{"compound": "InAlSe2", "space_group": "P-1", "method": "DFT-LDA", "hole mass (harmonic mean over directions) [m_e]": 0.295}
{"compound": "Rb2TeO4", "space_group": "I4/mmm, No. 139", "method": "TASK", "hole mass (harmonic mean over directions) [m_e]": 2.422}
{"compound": "Sc3InAl2N6 (scandium indium aluminum nitride)", "space_group": "P-3m1, No. 164", "method": "r2SCAN meta-GGA", "hole mass (harmonic mean over directions) [m_e]": 0.657}
{"compound": "Cd2MnI6", "space_group": "P-31m", "method": "HLE17", "remark": "doubtful", "hole mass (harmonic mean over directions) [m_e]": 1.010}